Q: What does rev-vdW-DF2 give for the reaction cyclo[C(C(CH3)2)CHCHC(CH3)CHCH]* + O* → cyclo[C(C(CH2)(CH3))CHCHC(CH3)CHCH]* + OH* on Ru(0001) (remark: not checked against measurements)?
A: The reaction energy (each species adsorbed separately) is 0.24 eV.

Q: What does optB88-vdW//rev-vdW-DF2 give for the decomposition of surface-bound O₃ to surface-bound O₂ and O on Rh(111) with 4.0 coadsorbed Cl atoms per nm² (1.01 nm² cell) (remark: not checked against measurements; an adsorbed state may be short-lived; it may split as it lands)?
A: The reaction energy (each species adsorbed separately) is -2.27 eV.

Task: estimate the rev-vdW-DF2 result for the reaction Si(CH3)2(N(CH3)2)* → N(CH3)2* + Si(CH3)2* on Mo(110) (remark: not checked against measurements).
Answer: reaction energy (each species adsorbed separately) -0.05 eV

Task: estimate the optB88-vdW//rev-vdW-DF2 result for the reaction CH3C(CH2)(CH3)N* → CH3C(CH)(CH3)N* + H* on Si-terminated hexagonal MoSi2(10-11) (remark: not checked against measurements).
Answer: reaction energy (each species adsorbed separately) -0.23 eV

Q: What does r2SCAN+rVV10 give for the reaction H* + Br* → HBr(g) (recombinative desorption) at the two atoms of one dimer (Si-H and Ge-Br) on clean Si(001)-(2×1) apart from the reaction site (2.36 nm² cell) (remark: not checked against measurements)?
A: The reaction energy (to the separated products) is 2.50 eV.

Q: What does RPBE//rev-vdW-DF2 give for the bond scission of adsorbed BHBr₂ that gives BHBr* and Br* on tungsten (110) (remark: not checked against measurements)?
A: The reaction energy (each species adsorbed separately) is -1.08 eV.

Q: What does r2SCAN+rVV10//rev-vdW-DF2 give for Nb(CH₃)_ads → Nb(CH₂)_ads + H_ads on silicon-terminated NbSi₂(101̄2) (remark: this method puts whole depositions too far uphill)?
A: The reaction energy (each species adsorbed separately) is -0.14 eV.

Q: What does r2SCAN+rVV10 give for the reaction N-H* + HfCp2Cl2 → N-Hf(C5H5)2Cl* + HCl (HfCp2Cl2 = dichlorobis(cyclopentadienyl)hafnium) at a full inhibitor layer of acetic acid (bound by AcOH + NH2* → C2H3O2* + NH3; 4.3 per nm²) on non-crystalline Si₃N₄ with 4.3 surface NH₂ and 4.3 surface NH per square nanometer (1.16 nm² cell) (remark: not checked against measurements; a spectator ligand has slipped on or left its metal; its edge-sharing tetrahedra may be unusually reactive; one patch of a glass that a learned potential made; the slab has a lower form)?
A: The reaction energy (from the separated reactants to the adsorbed products) is 2.53 eV.

Q: What does RPBE//r2SCAN+rVV10 give for the reaction SiH2(g) → SiH2* (addition to dangling bonds; the Si atom bridges the two sites) at two bonded surface atoms (bare Si and bare Si) on hydrogen-passivated silicon (110) surface outside the reaction site (1.25 nm² cell) (remark: not checked against measurements; a structure isn't fully relaxed)?
A: The reaction energy (from the separated reactants to the product) is -2.77 eV.

Task: estimate the optB88-vdW//rev-vdW-DF2 result for the surface reaction Ti(cyclo[CCHCHCHCH])Cl₃(ads) → TiCl₃(ads) + cyclo[CCHCHCHCH](ads) on TiN(100) with N/Ti termination (remark: this method puts whole depositions too far uphill).
Answer: reaction energy (each species adsorbed separately) 1.64 eV

Task: estimate the optB88-vdW//rev-vdW-DF2 result for HCl* dissociation to Cl* and H* on the Co/Si-terminated CoSi₂(110) surface (remark: not checked against measurements).
Answer: reaction energy (each species adsorbed separately) -1.06 eV

Task: estimate the HSE06-D3(BJ)//r2SCAN+rVV10 result for the etch step (*O)3SiF + H2O(g) + H2O(g) → (*O)2SiF(OH) + *OH + H2O(g) (H2O breaking the Si-O back bond, with a second H2O as the proton's relay) on OH-terminated amorphous SiO₂ (4.1 OH nm⁻²) (at the Si that starts bonded to F at 1.58, O at 1.60, O at 1.61 and O at 1.63 Å, whose 1.61 Å bond breaks, 1.45 nm² cell) (remark: not checked against measurements; one patch of a glass that a learned potential made; one site of one small amorphous model; other bonds change too; the reference surface relaxed to a lower form; the surface is metastable, as it has a lower form).
Answer: reaction energy (from the separated reactants to the separated products) -1.34 eV, reaction energy (from the separated reactants to the adsorbed products, before desorption) -1.86 eV and desorption energy of the gaseous product 0.52 eV

Task: estimate the rev-vdW-DF2 result for the reaction Ni(tmeda)Cl2* → NiCl2* + tmeda* on Al/Ni-terminated NiAl(110) (tmeda: tetramethylethylenediamine) (remark: this method puts whole depositions too far uphill).
Answer: reaction energy (each species adsorbed separately) -0.85 eV

Q: What does RPBE//rev-vdW-DF2 give for the reaction CH3OH* → CH3* + OH* on Si-terminated NiSi2(111) (remark: not checked against measurements)?
A: The reaction energy (each species adsorbed separately) is -2.09 eV.

Task: estimate the RPBE//rev-vdW-DF2 result for MoNCl₂* dissociation to MoNCl* and Cl* on the Mo/N termination of β-Mo₂N(001) (remark: this method puts whole depositions too far uphill).
Answer: reaction energy (each species adsorbed separately) -0.14 eV

Task: estimate the optB88-vdW//rev-vdW-DF2 result for SiH₃F_ads → SiH₃_ads + F_ads on silicon-terminated Mo₃Si(110) (remark: not checked against measurements).
Answer: reaction energy (each species adsorbed separately) 0.32 eV